Crystal  Space group  Case  Theory  Remark  Static εr
Be4Se3O  P-43m  -2% uniaxial strain along [110]  PBEsol  -  9.6
YLiSTe  R-3m  -  r²SCAN+D3(BJ)  -  12.4
Li2CuAsS4  I-42m  -  PBEsol  doubtful  10.1
N2H8AtCl  F-43m  -  r²SCAN+D3(BJ)  -  9.8